Simulation summary

Q: What does GGA-PBEsol give for Ba2SeS2 (C2/m) (remark: doubtful: the cell and its end members may not have kept one structure)?
A: The energy of mixing from Ba2Se3 and Ba2S3 in the P-1 structure is -37.58 meV/atom.